At the DFT-r2SCAN level, RbHgClF₂ [P4/mmm] shows an electron effective mass of 0.30 m_e. At the DFT-r2SCAN level, the yttrium palladium fluoride YPdF₆ [P1̄] shows an electron effective mass of 12.00 m_e. According to r2SCAN+rVV10, the strontium tin bismuth arsenide Sr₂SnBiAs [P2₁/m] has an electron effective mass of 0.16 m_e. At the DFT-r2SCAN level, the francium lithium thallium fluoride Fr₂LiTlF₆ [Fm3̄m] shows an electron effective mass of 0.81 m_e. According to DFT-r2SCAN, LaTcO₄Br [C2/m] has an electron effective mass of 4.80 m_e. According to r2SCAN+rVV10, C4H5ErN2O7S [P21/c] has an electron effective mass of 14.00 m_e. According to DFT-r2SCAN, baddeleyite-type HfO₂ has an electron effective mass of 1.60 m_e. According to r2SCAN+rVV10, Pd(O₂)Cl₂ [P1̄] has an electron effective mass of 1.90 m_e. According to DFT-r2SCAN, the zinc rhodium plutonium oxide ZnRhPuO₆ [P3̄1c] has an electron effective mass of 6.60 m_e. According to DFT-r2SCAN, the silver magnesium fluoride AgMgF₄ [P2₁/c] has an electron effective mass of 28.00 m_e. According to r2SCAN+rVV10, SnSiSe3 [P21/c] has an electron effective mass of 0.83 m_e. At the r2SCAN+rVV10 level, Cd₄TeSe₂S [I4̄2m] shows an electron effective mass of 0.11 m_e.